DFT results

compound; symmetry; functional; largest local spin magnetic moment μ_spin [Bohr magnetons]
Li2MnScSe4; P2/m, monoclinic; hybrid DFT (HSE06); 4.233
Co5Pd; P-3m1, trigonal; HISS; 2.255
CaMnNa2O8P2; P-3m1, trigonal; DFT (r2SCAN); 4.555
Ba2MnS6U; Fm-3m, cubic; hybrid DFT (HSE06); 4.067